When Na₂AsF₅ (space group I4mm) is calculated with PET-MAD-S 1.6 (machine-learned potential), the lowest optical phonon at the zone centre (negative if imaginary) is -117.4 cm⁻¹.
We ran r2SCAN meta-GGA on ferroelectric LiNbO₃ (space group R3c) (biaxial ε∥ = +1%, (0001) plane) and found that its lowest optical phonon at the zone centre (negative if imaginary) is 150.9 cm⁻¹, its mean electronic relative permittivity is 4.879, its long-wavelength refractive index (mean over directions) is 2.209 and its birefringence (extraordinary less ordinary index) is -0.073. When unstrained LiNbO3 (R3c) is measured, the electronic permittivity is 4.5 (single crystal, at 1060 nm, square of refractive index at 1.06 um), the refractive index is 2.29 (at 633 nm, zero field) and the size of the birefringence is 0.0919 (single crystal, at 600 nm).
We ran GGA-PBEsol on KNa₂Au₃SbP (space group R3m) (biaxial ε∥ = -0.8%, (0001) plane) and found that its lowest optical phonon at the zone centre (negative if imaginary) is 41.71 cm⁻¹.
We ran GGA-PBEsol on ordered ZnS₀.₂₅Se₀.₇₅ (space group Cm) (biaxial ε∥ = -0.5%, (001) plane) and found that its lowest optical phonon at the zone centre (negative if imaginary) is 54.28 cm⁻¹, its mean electronic relative permittivity is 7.080 and its long-wavelength refractive index (mean over directions) is 2.661.
When BSH (space group P2₁/m) (constrained to the BSF lattice) is calculated with DFT-LDA, the lowest optical phonon at the zone centre (negative if imaginary) is 77.50 cm⁻¹.
We ran GGA-PBEsol on CaCuP (space group P6₃/mmc) and found that its lowest optical phonon at the zone centre (negative if imaginary) is 102.6 cm⁻¹.
When NaAgHgGeSSe3 (space group P1) (+2% biaxial strain in the (010) plane, other dimensions held) is calculated with HSE06 hybrid DFT, the lowest optical phonon at the zone centre (negative if imaginary) is 28.58 cm⁻¹.
We ran rVV10 on NbSSe (space group P3m1) and found that its lowest optical phonon at the zone centre (negative if imaginary) is 10.89 cm⁻¹.
When CoGe2 (space group Pnnm) (on the lattice of IrGe2) is calculated with HSE06 hybrid DFT, the lowest optical phonon at the zone centre (negative if imaginary) is 40.36 cm⁻¹.
We ran GGA-PBEsol on LaPtAl₄Ge₂ (space group R3̄m) (constrained to the LaNiAl₄Ge₂ lattice) and found that its lowest optical phonon at the zone centre (negative if imaginary) is 66.13 cm⁻¹.
When SrHfO₃ (space group Cmcm) is calculated with GGA-PBEsol, the lowest optical phonon at the zone centre (negative if imaginary) is 56.65 cm⁻¹, the mean electronic relative permittivity is 4.427 and the long-wavelength refractive index (mean over directions) is 2.104.
When CuSnSb (space group P3m1) is calculated with SevenNet-l3i5 (machine-learned potential) (remark: doubtful: it relaxed to a cell whose proportions differ from the given one's by over 8%), the lowest optical phonon at the zone centre (negative if imaginary) is 75.58 cm⁻¹.
When GeC (space group P4₂/mnm) is calculated with r2SCAN meta-GGA, the lowest optical phonon at the zone centre (negative if imaginary) is 77.36 cm⁻¹, the mean lattice thermal conductivity at 300 K is 203.2 W/(m K), the lattice thermal conductivity across the c axis at 300 K is 179.3 W/(m K), the lattice thermal conductivity along the c axis at 300 K is 251.0 W/(m K) and the mean lattice thermal conductivity at 300 K with a single isotope of each element is 311.2 W/(m K).
When NbTiMn4 (space group F-43m) is calculated with r2SCAN meta-GGA (remark: doubtful), the lowest optical phonon at the zone centre (negative if imaginary) is 168.2 cm⁻¹.
We ran HSE06 hybrid DFT on Nb₂InC (space group R3m) and found that its lowest optical phonon at the zone centre (negative if imaginary) is 88.58 cm⁻¹.
When PdNi₂Sn (space group P4/mmm) is calculated with HSE06 hybrid DFT, the lowest optical phonon at the zone centre (negative if imaginary) is 111.7 cm⁻¹.
When Ag₃BiSe₄ (space group C2/m) is calculated with PET-OMAD-S (machine-learned potential), the lowest optical phonon at the zone centre (negative if imaginary) is 28.62 cm⁻¹.
When CuF₃ (space group C2/m) is calculated with rVV10, the lowest optical phonon at the zone centre (negative if imaginary) is 147.2 cm⁻¹.
When Rh₂AgZn₃ (space group Cmmm) is calculated with r2SCAN meta-GGA, the lowest optical phonon at the zone centre (negative if imaginary) is 82.29 cm⁻¹.
We ran SevenNet-0 (machine-learned potential) on Mo₆B₃C (space group Amm2) (biaxial ε∥ = -0.5%, (001) plane) and found that its lowest optical phonon at the zone centre (negative if imaginary) is -129.3 cm⁻¹.
When NiAsTe (space group P3m1) is calculated with BEEF-vdW, the lowest optical phonon at the zone centre (negative if imaginary) is 102.7 cm⁻¹.
We ran GGA-PBEsol on BaPbLu₄O₈ (space group Amm2) (biaxial ε∥ = +1.5%, (001) plane) and found that its lowest optical phonon at the zone centre (negative if imaginary) is 17.41 cm⁻¹, its mean electronic relative permittivity is 4.993 and its long-wavelength refractive index (mean over directions) is 2.235.
We ran r2SCAN meta-GGA on MgSnF₆ (space group Fm3̄m) and found that its lowest optical phonon at the zone centre (negative if imaginary) is -49.94 cm⁻¹, its mean electronic relative permittivity is 1.881, its long-wavelength refractive index (mean over directions) is 1.371 and its birefringence (extraordinary less ordinary index) is 0.000.
When Cu₄S₃O (space group I4̄2m) is calculated with GGA-PBEsol, the lowest optical phonon at the zone centre (negative if imaginary) is 88.88 cm⁻¹.
We ran N12 on AuTaO₃ (space group R3̄c) and found that its lowest optical phonon at the zone centre (negative if imaginary) is -75.83 cm⁻¹.
We ran PET-OMat-S (machine-learned potential) on CaScCu2Pb2 (space group P-3m1) and found that its lowest optical phonon at the zone centre (negative if imaginary) is 55.51 cm⁻¹.
When Ba₄PI₄Br (space group C2/m) (biaxial ε∥ = +1.6%, (100) plane) is calculated with r2SCAN meta-GGA, the lowest optical phonon at the zone centre (negative if imaginary) is 18.47 cm⁻¹, the mean electronic relative permittivity is 3.700 and the long-wavelength refractive index (mean over directions) is 1.924.
When CdHgZn₂Se₄ (space group Cm) (ε = +2% along [100], all other strain components zero) is calculated with PET-MAD-S 1.6+D3(BJ) (machine-learned potential), the lowest optical phonon at the zone centre (negative if imaginary) is 26.42 cm⁻¹.
When Pb₅Au₂O₈ (space group I4/mmm) (constrained to the Ba₅Au₂O₈ lattice) is calculated with r2SCAN meta-GGA, the lowest optical phonon at the zone centre (negative if imaginary) is -69.29 cm⁻¹.
We ran HSE06 hybrid DFT on Ag₂In₂Sb (space group P3̄m1) and found that its lowest optical phonon at the zone centre (negative if imaginary) is 53.70 cm⁻¹.
When Sr₂Mg₂PdPtSi₄ (space group C222) (biaxial ε∥ = +1.5%, (100) plane) is calculated with PET-OMat-S (machine-learned potential), the lowest optical phonon at the zone centre (negative if imaginary) is 77.57 cm⁻¹.
We ran GGA-PBEsol on Ba3Ti2O7 (space group Fmm2) (at 7.5 GPa) and found that its lowest optical phonon at the zone centre (negative if imaginary) is 78.14 cm⁻¹, its mean electronic relative permittivity is 5.752 and its long-wavelength refractive index (mean over directions) is 2.398.